Calculated properties

1. cubic hafnium tungstate (210) (P2_13, cubic): r2SCAN+rVV10 (remark: a learned potential puts a cut that couldn't be used 0.23 J/m² lower) electron affinity (semilocal DFT) 4.34 eV, E_vac − E_VBM (semilocal DFT) 8.74 eV
2. wurtzite-derived Mg2SbN3 (Cmc21), (001) surface: r2SCAN (remark: may be polar) surface energy σ 1.7 J/m²
3. triclinic Bi2S6O21 (P-1, triclinic): HSE06 computed smallest valence-to-conduction band separation at the same k-point 5.98 eV, computed band gap with SOC 4.77 eV
4. rhombohedral LaMg2Ni9 (R-3m, rhombohedral): a learned potential, on slabs that it relaxed and DFT didn't average surface energy of the equilibrium crystal shape from slabs relaxed with a machine-learned potential rather than DFT 1.95 J/m², percentage area of the dominant form in the equilibrium habit, from slabs optimised with a machine-learned interatomic potential and not DFT 28 %, Wulff shape flatness (MLIP-relaxed slabs, no DFT relaxation) 1, elongation of the Wulff polyhedron based on surface slabs relaxed by a machine-learned force field instead of DFT 1.04, ECS sphericity from MLFF-relaxed slabs without DFT relaxation 0.98
5. Bi2GeTe4 (R3m), (11-20) surface: r2SCAN+D4 surface energy σ 0.5 J/m²
6. triclinic LiNiFeO4 (P-1, triclinic): r2SCAN calculated density 4.55 g/cc, energy relative to competing phases 34 meV per atom, E_coh 4.68 eV/atom
7. mariinskite (beryllium chromite), neutral Cr monovacancy (VCr), Cr-rich growth conditions: r2SCAN+U defect formation enthalpy ΔHf 7.1 eV
8. orthorhombic MgCdSe2 (Pna2_1, orthorhombic), neutral Cd monovacancy (VCd): r2SCAN change in total supercell magnetisation on introducing a vacancy 0.00 μB
9. rhombohedral Cu12VAs3S16 (01-12) (R3c, rhombohedral): r2SCAN (remark: may be polar) surface energy σ 0.4 J/m²
10. orthorhombic gallium antimonate (Cmmm, orthorhombic): RPA on RPBE's orbitals, for r2SCAN's lowest face RPA surface energy 0.67 J/m²
11. RaPb7Zr4Ti4O24 (Fmm2): r2SCANh volume per atom 14 Å^3/atom
12. hexagonal MgPdCd (21-30) (P6_3/mmc, hexagonal): r2SCAN (remark: perhaps lowered by a distortion) surface energy σ 1.0 J/m²
13. monoclinic SrGa4O7 (111) (C2/c, monoclinic): r2SCAN surface energy σ 1.0 J/m²
14. tetragonal bismuth oxyselenide (I4/mmm, tetragonal): HSE06 computed smallest valence-to-conduction band separation at the same k-point 2.20 eV
15. trigonal La3MgAl2 (P-3m1, trigonal): r2SCAN, from the Fermi surface mean plasma energy ħω_p 1.97 eV
16. tetragonal Y4GeS3 (I4/mmm, tetragonal): r2SCAN+rVV10 magnetization M 0.0 μ_B/atom